Li4Zn4AsP3 (P-43m), substitutional tin on the arsenic site (Sn_As), 1 of 4 replaced; PET-OMAD-S+D3(BJ) (machine-learned potential); energy of substitution 2.14 eV
Mg4SeTe3 (P-4m2), substitutional phosphorus on the selenium site (P_Se), 1 of 4 replaced; DFT-PBEsol; calculated widest gap in the density of states around EF 1.755 eV; calculated energy gap between occupied and unoccupied states 0.220 eV